Computed values

Formula  Symmetry  Theory  Remark  Result
rhombohedral In3B2AsSb4  R3m  PBEsol  -  ΔEf 0.31 eV per atom
W3Ag  Immm  HSE06  doubtful: it includes the strain energy of another functional's geometry  ΔEf 0.67 eV per atom
rhombohedral MgHg2ZnSe4  R3m  SevenNet-0 (machine-learned potential)  -  volume 28.0 Å³ per atom
tetragonal Cs2NaTaSe4  I-42m  r2SCAN  without LO-TO splitting  ω_max(Γ) 273 cm^-1